DFT results

Ag3 Au8, thin (100)-oriented layer, approximately 13 Å thick, {510} in cubic notation, with platinum replacing the outermost gold | r2SCAN meta-GGA | density of states within about 0.2 eV of the Fermi energy: 0.283 states/eV per atom
Au1 Pd3 Sb8 (0001) surface [R-3], 11.3 Å thick film | HSE06 hybrid DFT | density of states within about 0.2 eV of the Fermi energy: 0.352 states/eV per atom
Al1 Co3 Ti2 [Cmmm] | DFT (PBEsol) | density of states within about 0.2 eV of the Fermi energy: 0.708 states/eV per atom | spin polarization near the Fermi level: 25.74 % | G_Hill: 86.58 GPa | Young's modulus (Voigt–Reuss–Hill average): 224.6 GPa | highest spin moment of any atom: 0.671 μB | isotropic Poisson ratio (VRH): 0.297
C2 O1 Sc8 (110) surface [C2/m], 5.6 Å thick film | DFT-LDA | density of states within about 0.2 eV of the Fermi energy: 1.345 states/eV per atom
Cu2 Hf1 In1 [Fm-3m] | DFT-LDA | density of states within about 0.2 eV of the Fermi energy: 0.332 states/eV per atom | average Fermi velocity: 7.137 10⁵ m/s
In4 Ni1 Sr1 (110) surface [Cmcm], 8.6 Å thick film | r²SCAN+rVV10 | density of states within about 0.2 eV of the Fermi energy: 0.600 states/eV per atom
FePdNi4 [C2/m], (110) surface, 12.8 Å film | DFT (PBEsol) | density of states within about 0.2 eV of the Fermi energy: 1.130 states/eV per atom | spin polarization near the Fermi level: -68.10 % | highest spin moment of any atom: 2.947 μB
Co4 Ru1 Si5 (101) surface [P4/mmm], 11.1 Å thick film | r2SCAN meta-GGA | density of states within about 0.2 eV of the Fermi energy: 0.295 states/eV per atom | spin polarization near the Fermi level: 8.22 % | highest spin moment of any atom: 0.988 μB
Ba1 Pd2 Sb1 Sn1 [P4/nmm] | r2SCAN meta-GGA (remark: doubtful) | density of states within about 0.2 eV of the Fermi energy: 0.463 states/eV per atom
Ir2 Rh1 [P-3m1] | r²SCAN+SOC | density of states within about 0.2 eV of the Fermi energy: 0.982 states/eV per atom | average Fermi velocity: 6.029 10⁵ m/s
Co4 Rh1 [R-3m] | r2SCAN meta-GGA | density of states within about 0.2 eV of the Fermi energy: 0.878 states/eV per atom | spin polarization near the Fermi level: -67.12 % | highest spin moment of any atom: 2.043 μB
Ag2 Sn1 [I4/mmm] | DFT (PBEsol) | density of states within about 0.2 eV of the Fermi energy: 0.315 states/eV per atom
Co2 Mo1 Si3 Ti3 (010) surface [Amm2], 10.7 Å thick film | HSE06 hybrid DFT | density of states within about 0.2 eV of the Fermi energy: 0.452 states/eV per atom
Ge4 Ir2 Ni1 (001) surface [C2/m], 11.1 Å thick film | r2SCAN meta-GGA | density of states within about 0.2 eV of the Fermi energy: 0.473 states/eV per atom
Sr2GdO4 [Pbam], (010) surface, 5.0 Å film | PBEsol+SOC | density of states within about 0.2 eV of the Fermi energy: 0.522 states/eV per atom | highest spin moment of any atom: 6.537 μB | largest orbital moment magnitude on any atom: 0.050 μB
MgYPt2, (110) film, about 7 Å thick | HSE06 hybrid DFT (remark: doubtful) | density of states within about 0.2 eV of the Fermi energy: 0.250 states/eV per atom
Ag2 Cu1 Se4 Sn1 (100) surface [I-42m], 14.2 Å thick film | BEEF-vdW | density of states within about 0.2 eV of the Fermi energy: 0.524 states/eV per atom
As1 S5 Sc6 (010) surface [C2/m], 5.5 Å thick film | r²SCAN+rVV10 | density of states within about 0.2 eV of the Fermi energy: 0.477 states/eV per atom
P1 Te2 Ti2 [R-3m], nanosheet, 3 ML | r²SCAN+rVV10 | density of states within about 0.2 eV of the Fermi energy: 0.394 states/eV per atom
Ag1 Au1 Pd1 Sn1 (11-20) surface [P3m1], 7.7 Å thick film | DFT (PBEsol) | density of states within about 0.2 eV of the Fermi energy: 0.341 states/eV per atom
Al1 In1 Mg4 Pt2 (11-20) surface [P-6m2], 9.0 Å thick film | r2SCAN meta-GGA | density of states within about 0.2 eV of the Fermi energy: 0.421 states/eV per atom
Bi1 Zr1 (001) surface [P4/nmm], 12.6 Å thick film | r2SCAN meta-GGA | density of states within about 0.2 eV of the Fermi energy: 0.574 states/eV per atom
Mn3Ge [P63/mmc], (10-11) surface, 6.0 Å film | r2SCAN meta-GGA | density of states within about 0.2 eV of the Fermi energy: 0.684 states/eV per atom | spin polarization near the Fermi level: -35.15 % | highest spin moment of any atom: 4.123 μB
Ca5 Ga1 Zn4 [P4/mmm] | vdW-DF | density of states within about 0.2 eV of the Fermi energy: 0.641 states/eV per atom